First-principles data

formula	case	method	remark	result
amorphous Ta2O5 with 4.7 OH per nm²	H2O adsorbed on a full inhibitor layer of acetylacetone (enol) (bound by Hacac + OH* → C5H7O2* + H2O; 3.1 per nm²), 1.27 nm² cell	r²SCAN+rVV10	one patch of a glass that a learned potential made; the slab has a lower form	nearest-neighbour distance from the molecule's H to surface O 1.96 angstrom; q_Bader of the adsorbed molecule -0.02 e
a-SiO2 with a surface OH coverage of 4.1 per nm²	bis(cyclopentadienyl)dimethylhafnium adsorbed on a full inhibitor layer of (dimethylamino)trimethylsilane (bound by SiMe3(NMe2) + H* → SiC3H9* + C2H7N; 2.8 per nm²), less one molecule per cell,, surface cell area 1.45 nm²	r²SCAN+rVV10	one patch of a glass that a learned potential made; the slab has a lower form	nearest-neighbour distance from the molecule's H to surface O 2.31 angstrom; height of the precursor Hf atom above the topmost heavy atom of the undisturbed layer 1.4 angstrom; q_Bader of the adsorbed molecule 0.01 e
amorphous HfO2 with 6.7 OH per nm²	H2O adsorbed on a full inhibitor layer of bis(dimethylamino)dimethylsilane (bound by SiMe2(NMe2)2 + H* → SiC4H12N* + C2H7N; 1.7 per nm²), 1.19 nm² cell	r²SCAN+rVV10	one patch of a glass that a learned potential made	nearest-neighbour distance from the molecule's H to surface O 1.76 angstrom; nearest-neighbour distance from the molecule's O to surface H 1.80 angstrom; q_Bader of the adsorbed molecule -0.01 e
amorphous WO3 with 4.1 OH per nm² (a model of tungsten's native oxide), carrying the product of O-H* + MoO2Cl2 → O-MoO2Cl* + HCl	H2 adsorbed, surface cell area 1.46 nm²	r²SCAN+rVV10	one patch of a glass that a learned potential made; the precursor's own reaction is doubtful	nearest-neighbour distance from the molecule's H to surface O 2.84 angstrom; q_Bader of the adsorbed molecule 0.00 e